Calculated properties

According to DFT-HSE06, substitutional Zn on the Al site (3-fold site) in LaRhAl₅ (P4/mmm, tetragonal) (substitution level 1/20) has a substitution energy of 0.53 eV.
At the PBEsol+SOC level, a neutral S-on-P antisite in UPS (P4/nmm) (24-atom cell) (remark: doubtful) shows a density of states within about 0.4 eV of the Fermi level of 1.424 states/eV per atom, a net spin moment of the cell of 10.45 μB, a largest spin moment on one atom of 1.288 μB and a largest orbital moment on one atom, in size of 1.652 μB.
At the DFT-PBEsol level, SrNi₂Zn₃ (Cmcm, orthorhombic) shows a density of states within about 0.4 eV of the Fermi level of 0.526 states/eV per atom.
At the r2SCAN+SOC level, AgAu₂Sn (Cmc2₁, orthorhombic) shows a density of states within about 0.4 eV of the Fermi level of 0.355 states/eV per atom.